We ran binary-encounter-Bethe (BEB) theory on Hartree-Fock orbitals with an ωB97M-V threshold on gaseous ReMe4 (name: tetramethylrhenium) (remark: not checked against measurements; Hartree-Fock's electronic state may differ from DFT's) and found that its electron-impact TICS at 8 eV is 0.243 Å², its electron-impact TICS at 10 eV is 0.599 Å², its electron-impact TICS at 12 eV is 1.17 Å², its electron-impact TICS at 15 eV is 2.89 Å², its electron-impact TICS at 20 eV is 7.24 Å² and its electron-impact TICS at 30 eV is 13.0 Å².

When gaseous Rh(C5Me5)(C2H4) (name: (ethylene)(pentamethylcyclopentadienyl)rhodium) is calculated with binary-encounter-Bethe (BEB) theory on Hartree-Fock orbitals with an ωB97M-V threshold (remark: not checked against measurements; Hartree-Fock's electronic state may differ from DFT's), the electron-impact TICS at 8 eV is 0.576 Å², the electron-impact TICS at 10 eV is 1.42 Å², the electron-impact TICS at 12 eV is 2.92 Å², the electron-impact TICS at 15 eV is 5.86 Å², the electron-impact TICS at 20 eV is 13.1 Å² and the electron-impact TICS at 30 eV is 23.9 Å².